DFT results

With DFT (r2SCAN), we obtain for TlFePuO$_{6}$ in P-31c an electron DOS mass m$_{de}$ of 7.5 mₑ, an effective density of states in the conduction band at 300 K of 5.2e+20 per cm³, a CB1–CB2 separation within the CBM spin channel of 0.01 eV, an effective mass of a hole (m*$_{h}$) of 4.0 mₑ, a valence-band density-of-states effective mass of 6.0 mₑ and an effective density of states in the valence band at 300 K of 3.6e+20 per cm³. With DFT (r2SCAN), we obtain for V$_{4}$Co$_{5}$Sb$_{5}$ in I-4 an electron DOS mass m$_{de}$ of 3.3 mₑ, an effective density of states in the conduction band at 300 K of 1.5e+20 per cm³, an E$_{CB2}$ − E$_{CB1}$ of 0.11 eV, an effective mass of a hole (m*$_{h}$) of 2.7 mₑ, a valence-band density-of-states effective mass of 7.1 mₑ and an effective density of states in the valence band at 300 K of 4.8e+20 per cm³. With r²SCAN+rVV10, we obtain for C$_{8}$H$_{5}$BrO$_{4}$ in P-1 an electron DOS mass m$_{de}$ of 6.8 mₑ, an effective density of states in the conduction band at 300 K of 4.4e+20 per cm³, an E$_{CB2}$ − E$_{CB1}$ of 0.06 eV, an effective mass of a hole (m*$_{h}$) of 6.0 mₑ, a valence-band density-of-states effective mass of 8.3 mₑ and an effective density of states in the valence band at 300 K of 6e+20 per cm³. With DFT (r2SCAN), we obtain for Rb$_{3}$Cr(O$_{2}$)$_{4}$ in I-42m an electron DOS mass m$_{de}$ of 9.2 mₑ, an effective density of states in the conduction band at 300 K of 7e+20 per cm³, a CB1–CB2 separation within the CBM spin channel of 0.00 eV, an energy distance to the bottom of the conduction band of opposite spin of 0.03 eV, an effective mass of a hole (m*$_{h}$) of 7.8 mₑ and a valence-band density-of-states effective mass of 11 mₑ.